Formula  Symmetry  System  Theory  Remark  Result
Langmuir–Hinshelwood step N<sub>2</sub>H<sub>4</sub>* + O* → NH<sub>2</sub>NH* + OH* on the (0001) surface of Ru precovered with 5.9 O per nm²  -  in-plane cell area 1.02 nm²  optB88-vdW//rev-vdW-DF2  not checked against measurements  reaction energy E<sub>rxn</sub>, non-interacting separate adsorbates -0.08 eV
wurtzite aluminium nitride  P6<sub>3</sub>mc, No. 186  Ge–Si complex (Ge<sub>Al</sub>–Si<sub>Al</sub>), charge -1, spin 1/2, about Cs symmetry, nucleus: N with 4 Al at 1.87 to 1.91 Å, 3.39 Å from the atom with the most spin, mean of 2 alike  HSE06  this charge is never the stable one  ¹⁴N HFC principal value A<sub>ii</sub> (lowest in magnitude) 9.01 MHz; intermediate-magnitude principal value of the ¹⁴N hyperfine tensor 9.06 MHz; ¹⁴N HFC tensor principal value of greatest magnitude 12.2 MHz; core contribution to A<sub>iso</sub>(¹⁴N) -0.73 MHz
a parallel bilayer of GaS midway between AbbA BccB and AbbA CaaC stacking  -  under a vertical pressure of 4 GPa, sites lettered from the bottom, anions in capitals  rev-vdW-DF2  not checked against measurements  energy (enthalpy) relative to AbbA BccB stacking 43.55 meV per unit cell; interlayer separation measured between the facing planes of atoms 2.801 Å
adsorbate-free rutile-type GeO<sub>2</sub>(110)  -  ordered monolayer of the thiol C6H6S (R-SH → RS* + H*, R = phenyl, H* on a surface anion), surface density 2.8 molecules per nm², 1 in each cell  r²SCAN+rVV10 on rev-vdW-DF2 geometries  not checked against measurements; sensitive to the slab's thickness  SAM formation energy per molecule vs the unfunctionalized surface and gas-phase precursor (negative if exothermic) -1.93 eV